Simulation summary

According to r2SCAN, cubic ScMg3Pd2 in Fd-3m has a volume-normalized absorption cross section of a small nanosphere in water (400–700 nm) of 18 μm²/μm³ and a volume-normalized absorption cross section of a small nanosphere in water (700–1350 nm) of 5.2 μm²/μm³.
According to r2SCAN, tetragonal V2RhAl2 in I4/mmm has a volume-normalized absorption cross section of a small nanosphere in water (400–700 nm) of 12 μm²/μm³ and a volume-normalized absorption cross section of a small nanosphere in water (700–1350 nm) of 5.9 μm²/μm³.